Computed values

NiSbAs (Pmn21, orthorhombic) was studied in PBEsol, where its bulk modulus K equals 114 GPa.
Sb2ScBiSe3Te3 (Pm, monoclinic) was studied in PET-OMAD-S+D3(BJ) (machine-learned potential), where its bulk modulus K equals 46 GPa.
Within PET-OMat-S (machine-learned potential), Sc2TeSe (P-6m2, hexagonal) is found to have a bulk modulus K of 68 GPa.
Within PET-OMAD-S (machine-learned potential), CaPdAgZn (R3m) is found to have a bulk modulus K of 53 GPa.
Within MACE-MPA-0+D3(BJ) (machine-learned potential), Bi3Rh4PS4 (R3, rhombohedral) is found to have a bulk modulus K of 138 GPa.
Within EAM (force field), Al6NiCu3Pt6 (I4mm, tetragonal) (remark: doubtful: it relaxed to a cell whose proportions differ from the given one's by over 8%) is found to have a bulk modulus K of 155 GPa.
Ni5PdPt4 (P4/mmm, tetragonal) was studied in PBEsol, where its bulk modulus K equals 242 GPa.
Within GAM, Al3BAs2P2 (Cm, monoclinic) is found to have a bulk modulus K of 83 GPa.
Nb4Rh4As3P (Pm) was studied in PET-MAD-S 1.6 (machine-learned potential), where its bulk modulus K equals 206 GPa.
Within PET-MAD-S 1.6 (machine-learned potential), Pt7Rh3 (C2/m, monoclinic) is found to have a bulk modulus K of 225 GPa.
Ca2SiTe4 (Cmmm, orthorhombic) was studied in PET-OMat-S (machine-learned potential), where its bulk modulus K equals 28 GPa.
Lu2S3O (Cm, monoclinic) was studied in HSE06, where its bulk modulus K equals 80 GPa.
Ir4Co4RhTi3 (P2/m, monoclinic) was studied in r2SCAN, where its bulk modulus K equals 218 GPa.
MoTiSi (P-62m, hexagonal) was studied in PET-OMat-S (machine-learned potential), where its bulk modulus K equals 184 GPa.
Within PET-OMat-S (machine-learned potential), Ni3Pt5CoFe (Cm, monoclinic) is found to have a bulk modulus K of 175 GPa.
calcium orthogermanate (Fddd, orthorhombic) was studied in PBEsol0, where its bulk modulus K equals 105 GPa.
Within PBEsol, Al10Co4TiTa (C2/m, monoclinic) is found to have a bulk modulus K of 139 GPa.
Within r2SCAN, K2Fr4I3Cl3 (P-3m1, trigonal) is found to have a bulk modulus K of 12 GPa.
Within r2SCAN+D3(BJ), Sn2TiS4TeSe (Cm) is found to have a bulk modulus K of 31 GPa.
AgHf6Sb2 (P-62m, hexagonal) was studied in SevenNet-l3i5 (machine-learned potential), where its bulk modulus K equals 116 GPa.
Within MACE-MPA-0 (machine-learned potential), NbTaC2 (P4/nmm, tetragonal) is found to have a bulk modulus K of 355 GPa.
Pt2Pd4Mg2B (I4/mmm, tetragonal) was studied in PET-OMat-S (machine-learned potential), where its bulk modulus K equals 152 GPa.
Al4As3P (Pm-3m, cubic) was studied in SevenNet-0 (machine-learned potential), where its bulk modulus K equals 84 GPa.
Within vdW-DF2, EuHCl (P4/nmm) is found to have a bulk modulus K of 42 GPa.
Within PBEsol, CdCu2SiS2Se2 (Fmm2, orthorhombic) is found to have a bulk modulus K of 77 GPa.
AgAlTe2 (P21/c) was studied in PET-OMat-S (machine-learned potential), where its bulk modulus K equals 33 GPa.
ZnCdSn2As4 (I-4) was studied in PBEsol, where its bulk modulus K equals 59 GPa.
Au2GeSb (R-3m, rhombohedral) was studied in PBEsol, where its bulk modulus K equals 100 GPa.
Within PET-OMat-S (machine-learned potential), GaZn3Y3La (R3m, rhombohedral) is found to have a bulk modulus K of 54 GPa.
W4Ta5 (I4/mmm, tetragonal) was studied in PBEsol, where its bulk modulus K equals 253 GPa.
Mo2WTaC4 (P3m1, trigonal) was studied in PET-OMat-S (machine-learned potential), where its bulk modulus K equals 336 GPa.
Within PBEsol, AlGaZn2Zr2 (P-6m2, hexagonal) is found to have a bulk modulus K of 123 GPa.